When the Ag-Cu compound AgCu4 (C2/m, no. 12) (+2% biaxial strain in (100), no Poisson relaxation) is calculated with r2SCAN, the density of states within about 0.2 eV of the Fermi level is 0.294 states/eV per atom and the mean in-plane stress, positive in tension is 5.651 GPa.

We ran SCAN on NbSF2 (P4/mmm, no. 123) and found that its calculated band gap is 0.00 eV.

We ran r2SCAN on SbGaS2Te (Imm2, no. 44) (under 1 GPa) and found that its lattice constant a is 7.159 Å, its lattice constant b is 8.879 Å, its lattice constant c is 9.288 Å, its density is 4.311 g/cm³, its mean distance to the nearest neighbour is 2.437 Å and its shortest distance from Sb to its first shell of neighbours is 2.531 Å.

When α′-Ag3In (Pm-3m) is calculated with PBEsol (remark: without LO-TO splitting), the highest zone-center phonon frequency is 158 cm-1.